{"formula": "SrZnOSe", "sg": "P63mc", "xc": "HSE06", "heat of formation [eV/atom]": -1.91}
{"formula": "Ga6Gd", "sg": "P4/nbm, No. 125", "xc": "r2SCAN", "heat of formation [eV/atom]": -0.34}
{"formula": "In3Ce", "sg": "Pm-3m, No. 221", "xc": "r2SCAN", "heat of formation [eV/atom]": -0.54, "lab value": "formation enthalpy -47.88 kcal/mol (AuCu3 type, 298 K, DTA)"}
{"formula": "Y10RhAl3", "sg": "P63/mmc", "xc": "r2SCAN", "heat of formation [eV/atom]": -0.37}